Simulation summary

Task: estimate the r²SCAN-D4//PBE0-D3(BJ) result for the gas-phase reaction MoCl5(AsH3) → MoCl5 + AsH3 (remark: this method missed its lab check).
Answer: BDE_298 35.6 kJ mol⁻¹

Q: What does PBE0-D3(BJ) give for the gas-phase reaction SbCl3(C2H4) → SbCl3 + C2H4 (remark: a ligand is only loosely held)?
A: The shortest Sb-C distance to the leaving ligand in the reactant is 3.381 Å, the largest Sb-C separation between the centre and the leaving ligand in the reactant is 3.434 Å, the Wiberg-Mayer bond order to the leaving group (total) is 0.06, the total Bader charge of the departing ligand in the reactant complex is 0.03 e and the ΔE_elec for dissociation into unrelaxed fragments is 23 kJ mol⁻¹.

Q: What does ωB97M-V//ωB97X-D3(BJ) give for the gas-phase dissociation CoH2Cl⁺ (rearranged) → CoHCl + H⁺ (remark: not checked against measurements; unsure, as CCSD(T) disagrees)?
A: The E_diss at 0 K is 7.22 eV.

Q: What does r²SCAN give for the arsenic–carbon complex (As_Si–C_Si) in Si (charge -1, C3v symmetry, local vibrational mode: the only one, 2-fold degenerate)?
A: The harmonic frequency ω is 783 cm^-1, the vibrational wavenumber in the harmonic approximation using a cell with 64 sites and a single k point is 800 cm^-1 and the ω_harm (¹²C → ¹³C at the defect's C) is 758 cm^-1.

Task: estimate the r²SCAN + T-matrix and Boltzmann transport result for the iron interstitial in bixbyite In2O3 in Ia-3, #206 (RTA at 300 K, q = +3, S = 5/2, n_def = 1×10²⁰ cm⁻³, without phonon–carrier scattering) (remark: this method missed its lab check on dopants that give free carriers; the defect's scattering is probably a little low; leaves out scattering by the defect's spin or reorientation).
Answer: upper cutoff frequency for 50% of the cumulative phonon thermal conductivity 1.6 THz and Λ_ph at 50% cumulative κ_ph 48 nm

Q: What does optB88-vdW//r²SCAN+rVV10 give for the reaction SiMe3(NMe2) → SiMe3* + NMe2* (SiMe3(NMe2) = (dimethylamino)trimethylsilane) on a-HfO2 with 6.7 F/nm² (slab cell with a surface area of 1.19 nm²) (remark: not checked against measurements; one patch of a glass that a learned potential made; the slab has a lower form)?
A: The adsorbed-product state energy with respect to the isolated reactants is -1.23 eV.

Task: estimate the rev-vdW-DF2 result for the band of the bend of OH bonded to Hf and Si (one mode per cell) at the reacting site after the step O-H* + Hf(NEtMe)4 → O-Hf(NEtMe)3* + HNEtMe on low-cristobalite SiO2(101) (single-silanol coverage: 4.9 nm⁻²) (A_cell = 1.6 nm²) (remark: such values missed their lab check in r2SCAN+rVV10; the product may have lower forms).
Answer: harmonic frequency ω 906 cm^-1

Q: What does binary-encounter-Bethe (BEB) theory on Hartree-Fock orbitals with an ωB97M-V threshold give for gaseous AlMe(acac) (name: (acetylacetonato)(methyl)aluminium) (remark: not checked against measurements)?
A: The peak value of the total electron ionisation cross-section Q_ion is 19.5 Å² and the electron impact energy at maximum σ_ion is 76 eV.

Q: What does B2GP-PLYP-D3(BJ)//ωB97X-D3(BJ) give for dissociative electron attachment to gas-phase NbCl5(OH2) yielding NbCl4(OH2)⁻ + Cl (remark: not checked against measurements)?
A: The 0 K thermochemical limit for the reaction is 0.68 eV.

Task: estimate the transition-state theory on rev-vdW-DF2//r²SCAN+rVV10 result for the etch step (*Ge)3GeH + HF(g) → (*Ge)3GeF + H2(g) (HF replacing H) on Ge(111) with a monolayer of H (one on each outermost Ge atom) (1.25 nm² slab model) (remark: r2SCAN+rVV10 missed its lab check on barriers).
Answer: log10 of the elementary-step rate per free surface site in s⁻¹ from the gas at p = 1 Torr and T = 25 °C -14.0, log10 of the elementary-step rate per free surface site in s⁻¹ from the gas at p = 1 Torr and T = 250 °C -6.4, log10 of the elementary-step rate per free surface site in s⁻¹ from the gas at p = 1 Torr and T = 600 °C -2.2 and log10 of the forward rate constant (s⁻¹) at 25 °C, starting from the adsorbed reactant -7.4

Q: What does r²SCAN+rVV10 give for the etch step *RhCl2 + *Cl → RhCl3(g) (the Rh is an adatom, and takes Cl from the terrace) on Rh(111) with 6.0 Cl per nm² on its terrace (0.99 nm² cell) (remark: not checked against measurements; its electronic state is in doubt; r2SCAN+rVV10's magnetism here may be an artefact; the open-shell product is less sure)?
A: The desorption energy of the gaseous reaction product is 3.83 eV and the negative of the adsorption energy of the gaseous product in its most stable adsorbed form found is 4.00 eV.

Q: What does PBEsol + Boltzmann transport with a constant mean free path give for 1T-Ta2CS2 in P-3m1, #164 (r2SCAN-relaxed structure) (remark: the same calculation in r2SCAN missed its lab check; without dispersion, so weakly bound layers or chains may lie too far apart; the mean Hall coefficient's sign depends on the scattering that is assumed; so anisotropic that a polycrystal's value can lie far from the mean; numerically unsure, as it hardly conducts in one direction)?
A: The low-field ordinary Hall constant at 295 K for a field applied along the a direction (positive if hole-like) is -2.71 ×10⁻¹⁰ m³/C, the normal Hall coefficient at 295 K in a weak magnetic field parallel to c (negative for n-type conduction) is -6.74 ×10⁻¹⁰ m³/C and the direction-averaged initial slope dρ_H/dB of the ordinary Hall resistivity at 295 K (negative if electron-like) is -4.05 ×10⁻¹⁰ m³/C.

Q: What does r²SCAN give for the hydrogen interstitial in ZrN in Fm-3m, #225 (energetically preferred site, H with 4 Zr and 4 N neighbors)?
A: The H Bader charge is -0.51 e and the V_Bader(H) is 3.6 Å3.

Task: estimate the r²SCAN+rVV10 result for a free-standing (001) slab of tetragonal (P42/nmc) ZrO2 with 6 cation layers (indexed using lattice constants 3.6 × 3.6 × 5.2 Å, O-to-N exchange, 1 × (3 O out, 2 N in) per face per lateral cell of 26 Å²) (remark: not checked against measurements; it may have no barrier to the lower form; only metastable).
Answer: surface energy (mean of both faces, relative to the crystal and free NH3 and H2O at 0 K) 5.6 J m⁻², E_rel w.r.t. bulk monoclinic P21/c, NH3(g) and H2O(g) at 0 K 1570.5 meV per cation, reaction energy ΔE of the bare slab with NH3, giving off H2O, per 3 O removed and 2 N incorporated (ΔE < 0 favourable) 6.398 eV, excess energy over the most stable geometry identified for the same slab 161 meV per cation, absolute electrostatic potential energy difference between the vacuum regions on either side of the slab 0.01 eV and ionisation energy minus that of the adsorbate-free film (taken from the bulk valence band edge, mean of both sides) -1.98 eV

Task: estimate the r²SCAN + Landauer transport result for asymmetric CSL boundary of fcc Cu with an O interstitial, Σ75, 52.2°, (3 -4 0)/(2 -11 10) (ML-potential energy ranking 3 of 96 (1 = lowest energy), solute loading 1.04 atoms per nm²) (remark: this method missed its lab check on pure metals' clean boundaries; may depend on the cell's size).
Answer: additional specific resistance due to the solute 0.12 fΩ m², resistance–area product (RA) 0.316 fΩ m², average reflection probability R 26.9 % and ballistic Landauer conductance per unit area 0.8535 ×10¹⁵ S/m²

Q: What does HSE06 on r²SCAN geometries give for an O atom (bonded to 2 In and 2 Ga; 3.10 Å from the defect) at an O vacancy (charge 0; the missing O was bonded to 1 Ga and 3 Zn; nearest metals Zn at 1.7 Å, Zn at 1.8 Å, Ga at 1.8 Å, Zn at 2.6 Å and In at 3.4 Å) in non-crystalline InGaZnO4 (remark: such values missed their lab check; a learned potential made the glass)?
A: The ¹⁷O C_Q is -3.47 MHz.